Computed values

Sc2Te3 (Fddd), (013) surface by r2SCAN+rVV10 -> E$_{surf}$ 0.5 J m⁻²
B$_{24}$HfMnTi$_{10}$ (Cmmm) by r2SCAN meta-GGA (remark: the magnetic order is undecided) -> largest local moment 3.27 Bohr magnetons, magnetic polarization J 0.13 T, modulus of the electron spin polarization P(E$_{F}$) 8 %, min(E$_{non}$-FM) − E$_{FM}$ 2 meV per magnetic atom
CrTh2N3 (Immm), (001) surface by r2SCAN meta-GGA -> E$_{surf}$ 1.5 J m⁻²
C$_{2}$N$_{3}$Ti$_{8}$ (C2/m) by r2SCAN meta-GGA -> volume per atom 12 Å³/atom
Cu$_{2}$MnO$_{6}$SnZn$_{2}$ (Pm), start: HSE06 by DFT (HSE06) -> HSE06 starting-point band gap for G0W0 1.47 eV
AsFeNbNi (Cmcm) by r2SCAN+rVV10 -> E$_{form}$ -0.4 eV per atom
FeTiSnO6 (P-421m) by r2SCAN+U+rVV10 -> mass density 5.43 g cm⁻³
CoGa$_{2}$O$_{6}$Pt (R-3m) by r2SCAN+U -> mass density 7.11 g cm⁻³, decomposition energy (negative if stable) 111 meV per atom, DOS(E$_{F}$) 0.21 per eV per atom
BSc$_{3}$ (P-3m1) by r2SCAN meta-GGA (remark: the magnetic order is undecided) -> largest local moment 0.62 Bohr magnetons, magnetic polarization J 0.10 T, modulus of the electron spin polarization P(E$_{F}$) 6 %, min(E$_{non}$-FM) − E$_{FM}$ -2 meV per magnetic atom
NbS$_{6}$V (Pm), double counting: fixed, bands: pbesol, kelvin: 600 by PBEsol+DMFT at 600 K with a fixed double counting, paramagnetic -> gap in the paramagnetic DMFT spectral function 0.0 eV, largest long-lived local moment along one axis in paramagnetic DMFT 1.20 Bohr magnetons, largest unscreened (instantaneous) local moment along one axis within DMFT 1.96 Bohr magnetons
GeIr$_{5}$Mo$_{4}$ (Pmma) by r2SCAN meta-GGA -> mass density 16.08 g cm⁻³, decomposition energy (negative if stable) 78 meV per atom, cohesive energy (E$_{coh}$) 6.47 eV per atom, DOS(E$_{F}$) 0.54 per eV per atom
HfO$_{4}$Pd (Pca2$_{1}$) by r2SCAN meta-GGA -> mass density 8.55 g cm⁻³, decomposition energy (negative if stable) 36 meV per atom, cohesive energy (E$_{coh}$) 5.73 eV per atom
NbO$_{4}$Pd (Imm2) by r2SCAN meta-GGA -> E$_{form}$ -1.7 eV per atom
LiN$_{2}$ScZn (P3m1) by r2SCAN meta-GGA -> shear modulus G 123 GPa, Young's modulus (Y) 296 GPa
Gd$_{2}$Mg$_{2}$O$_{5}$ (Cmcm) by r2SCAN meta-GGA -> magnetic moment per atom 0.0 μ_B/atom
TcMn₂C (technetium manganese carbide) (Cmcm) by r2SCAN meta-GGA -> magnetic moment per atom 0.0 μ_B/atom
CdHf$_{2}$O$_{5}$ (Cc) by r2SCAN meta-GGA -> volume per atom 13 Å³/atom
CrSn3P4 (P4/mmm) by r2SCAN+rVV10 -> E$_{form}$ -0.1 eV per atom
Ni$_{2}$Pd$_{6}$Te (I4/mmm) by GGA-PBEsol -> E$_{form}$ -0.1 eV per atom
Y4MnFe2GaO12 (P21/c) by r2SCAN meta-GGA -> E$_{form}$ -2.9 eV per atom
C$_{6}$Si$_{2}$SnTi$_{9}$ (R3m) by r2SCAN meta-GGA -> magnetic moment per atom 0.0 μ_B/atom
Fe3Co2Al8 (I-43m), (100) surface by r2SCAN meta-GGA -> vacuum work function 4.2 eV
MnP$_{2}$Zn$_{2}$ (P-4m2) by r2SCAN+rVV10 -> magnetic moment per atom 0.0 μ_B/atom
AgMn$_{3}$ (Cmcm) by r2SCAN meta-GGA -> largest local moment 4.13 Bohr magnetons, magnetic polarization J 0.71 T, modulus of the electron spin polarization P(E$_{F}$) 2 %, min(E$_{non}$-FM) − E$_{FM}$ -101 meV per magnetic atom